Computed values

Formula  Symmetry  Functional  Result
Sc4RhAl3  P4/mmm  r2SCAN  formation energy -0.62 eV/atom
Ra2Ag5CmS6  C2/m, monoclinic  r2SCAN  mean atoms-in-molecules (AIM) charge on Ag 0.33 e; mean atoms-in-molecules (AIM) charge on Ra 1.52 e; ⟨q_Bader⟩(Cm) 1.85 e; mean atoms-in-molecules (AIM) charge on S -1.09 e
Ag6F12P  R-3, rhombohedral  r2SCAN  PDOS(E_F) of silver 4d orbitals per eV per atom of Ag 0.81; PDOS(E_F) of phosphorus 3p orbitals per eV per atom of P 0.003; PDOS(E_F) of fluorine 2p orbitals per eV per atom of F 0.15
Sn4Y3Zn4  Immm, orthorhombic  r2SCAN  imaginary part of the dielectric constant due to interband transitions at 0.5 eV 28; imaginary part of the dielectric constant due to interband transitions at 0.75 eV 24; imaginary part of the dielectric constant due to interband transitions at 1 eV 31; imaginary part of the dielectric constant due to interband transitions at 1.25 eV 30; imaginary part of the dielectric constant due to interband transitions at 1.5 eV 28; imaginary part of the dielectric constant due to interband transitions at 2 eV 21
Ca2I6Sn  P-31m, trigonal  r2SCAN+rVV10  V/N 40.5 Å^3/atom
CeCsTe2  R-3m, rhombohedral  r2SCAN+rVV10  cohesive energy E_c 4.21 eV/atom; volumetric mass density 5.21 g/cm3; E_form (SOC) -1.672 eV/atom
ZnC2O4N4H6  Pc  r2SCAN+rVV10 shifted to the HSE06 gap  refractive index at 589 nm in a direction 22° from the a axis 1.60; refractive index along the b axis at 589 nm 1.68; n (λ = 589 nm, E at 40° to c) 1.76
USn2S5  C2/c  r2SCAN+rVV10  mean atoms-in-molecules (AIM) charge on U 2.16 e; mean atoms-in-molecules (AIM) charge on Sn 1.19 e; mean atoms-in-molecules (AIM) charge on S -0.91 e
Cu2F5  P-1, triclinic  r2SCAN  second-order elastic constant C24 -1.7 GPa; second-order elastic constant C25 1.8 GPa; second-order elastic constant C26 -2.4 GPa; second-order elastic constant C34 -5.6 GPa; second-order elastic constant C35 -17.2 GPa; second-order elastic constant C36 5.1 GPa
SbSe2SnTe  P21/m, monoclinic  r2SCAN+rVV10  L* 73; CIE 1976 a* coordinate 1; CIELAB b* -5; metric chroma C*_ab 5
Ir3Mg2Si  Cmmm, orthorhombic  r2SCAN  reflectance at 450 nm 46 %; reflectance at 550 nm 47 %; reflectance at 633 nm 49 %; reflectance at 650 nm 49 %
Cl4InKRb2  P2/m, monoclinic  r2SCAN+rVV10  unsigned quadrupole coupling constant (QCC) of In 9.87 MHz; frequency of the uppermost In NQR line 1.52 MHz
AsMn3  Cmcm, orthorhombic  r2SCAN  average Bader volume per Mn atom 12.9 Å3; average Bader volume per As atom 22.5 Å3
Pb4SiO4Br4  P21/c  r2SCAN  average Bader volume per Pb atom 25.0 Å3; average Bader volume per Si atom 2.9 Å3; average Bader volume per O atom 15.8 Å3; average Bader volume per Br atom 36.3 Å3
C6H16Cl2N12O  Cmc21, orthorhombic  r2SCAN+rVV10  mean atoms-in-molecules (AIM) charge on C 1.75 e; mean atoms-in-molecules (AIM) charge on H 0.51 e; mean atoms-in-molecules (AIM) charge on O -1.23 e; mean atoms-in-molecules (AIM) charge on N -1.33 e; mean atoms-in-molecules (AIM) charge on Cl -0.77 e
Eu2I5K  P21/c, monoclinic  r2SCAN+rVV10  depth of the other spin channel's band edge below the valence band maximum 2.50 eV; absolute difference between majority- and minority-spin CBM energies 0.42 eV